Simulation summary

## monoclinic ZrO₂ [P2₁/c, monoclinic], Pdᵢ
r²SCAN results
binding energy E_b of one inserted Pd atom: -3.82 eV
V(host + one Pd atom) − V(host): 9.4 Å3
net cell magnetic moment change ΔM for one added Pd atom: 0.00 μB